Calculated properties

MgGaAlSe2TeS [P1, #1] was studied in LDA, where its electron band mass equals 0.21 m_0.
Within r2SCAN, CaTiPbO5 [P-1, #2] is found to have an electron band mass of 0.46 m_0.
Within HSE06, YGaF6 [Fm-3m, #225] is found to have an electron band mass of 0.59 m_0.
MgCd4Se2Te3 [R3m, #160] was studied in optB86b-vdW, where its electron band mass equals 0.07 m_0.
Al5PAs4 [Imm2] was studied in PBEsol (remark: doubtful), where its electron band mass equals 0.31 m_0.
Br4ICl3 [Imm2, #44] was studied in r²SCAN+D3(BJ), where its electron band mass equals 1.54 m_0.
A two-dimensional structure of ZrSe2 [P63mc, #186] (2 layers) was studied in HSE12, where its electron band mass equals 0.39 m_0.
TaWReS6 [Cm, #8] was studied in vdW-DF2, where its electron band mass equals 1.31 m_0.